trigonal Mo<sub>3</sub>MnInSnC<sub>2</sub> in P3m1, #156 (1/1 superlattice) was studied in r2SCAN, where its net moment equals 0.2 μB/atom.
NbMoWAl in P4/mmm (1 + 1 superlattice) was studied in PBEsol, where its energy of formation equals 0.0 eV/atom.
Within PBEsol+DMFT, orthorhombic FeCoSi in Pnma, #62 is found to have a computed band gap of 0.0 eV.
ZrTiTaVN2 in Pmm2 (1 + 1 superlattice) was studied in PBEsol, where its computed band gap equals 0.0 eV.
Within WC, orthorhombic Ti<sub>3</sub>Ge in Cmcm, #63 is found to have a density of states within about 0.4 eV of the Fermi level of 0.976 states/eV per atom.
Within OFR2, MoWAg2CuAl3 in Pm (superlattice period 2 + 2) (remark: doubtful: it includes the strain energy of another functional's geometry) is found to have an energy of formation of 0.2 eV/atom.
tetragonal SrMg<sub>2</sub>As<sub>2</sub> in I4/mmm, #139 was studied in RPA@r2SCAN, where its energy of formation equals -1.0 eV/atom.
NbMoCN in P-6m2 (4 + 4 superlattice) was studied in vdW-DF, where its density of states within about 0.4 eV of the Fermi level equals 0.547 states/eV per atom.
monoclinic AgRuRh<sub>2</sub>Co<sub>2</sub> in Pm, #6 (2/2 superlattice) was studied in PET-OMat-S (machine-learned potential), where its energy of formation equals 0.2 eV/atom.
MgHf2 in R-3m was studied in HSE06, where its computed band gap equals 0.0 eV.
tetragonal V<sub>2</sub>Cu<sub>2</sub>AlIn in P4/nmm, #129 (2/2 superlattice) was studied in OFR2 (remark: doubtful: it includes the strain energy of another functional's geometry), where its energy of formation equals -0.1 eV/atom.
tetragonal titanium disulfide (TiS<sub>2</sub>) in I-42d, #122 was studied in PBEsol (remark: doubtful), where its hole mass (harmonic mean over directions) equals 3.391 m_e.
Within LDA, rhombohedral HfCoNiSi<sub>3</sub> in R3m, #160 is found to have a density of states within about 0.4 eV of the Fermi level of 0.399 states/eV per atom.
A sheet of LuOBr (two layers, parallel, Br over O) was studied in rVV10, where its binding energy of the two layers equals 0.293 J/m².
Within HSE06, tetragonal MgTaPtAu in P4mm, #99 (3/3 superlattice) is found to have a density of states within about 0.4 eV of the Fermi level of 0.359 states/eV per atom.
Within r2SCAN, antiperovskite Lu<sub>3</sub>AlC in Pm-3m, #221 is found to have an energy of formation of -0.6 eV/atom.
Within PBEsol, monoclinic PdAgAuSe in C2/m, #12 (2/2 superlattice) is found to have a volume of 18 Å³/atom.
Within r2SCAN, orthorhombic BaLiCuO<sub>2</sub> in Imma, #74 (1/1 superlattice) is found to have an energy of formation of -1.8 eV/atom.
Within SOGGA, monoclinic CoPdSi<sub>2</sub> in P2<sub>1</sub>/m, #11 (1/1 superlattice) is found to have an energy of formation of -0.7 eV/atom.
tetragonal TaAgCu<sub>2</sub> in I4/mmm, #139 was studied in r2SCAN, where its energy of formation equals 0.2 eV/atom.
Within PBEsol, tetragonal TlRbLi<sub>2</sub>TeSe in P4mm, #99 (1/1 superlattice) (remark: doubtful) is found to have a hole mass (harmonic mean over directions) of 0.550 m_e.
monoclinic Co<sub>2</sub>CuPtNi<sub>2</sub>Si<sub>6</sub> in Pc, #7 (2/2 superlattice) was studied in r2SCAN, where its density of states within about 0.4 eV of the Fermi level equals 0.450 states/eV per atom.
Within r2SCAN, orthorhombic YPtSi<sub>2</sub> in Cmcm, #63 is found to have a lattice constant a of 4.115 Å, a lattice constant b of 16.91 Å, a lattice constant c of 4.150 Å, a density of 7.822 g/cm³, a mean distance to the nearest neighbour of 2.566 Å and a mean distance from Si to its 3 nearest neighbours of 2.402 Å.
monoclinic HZO (HfZrO<sub>4</sub>) in P2<sub>1</sub>, #4 (4/4 superlattice) was studied in r2SCAN, where its mean electron mass equals 1.31 m_e.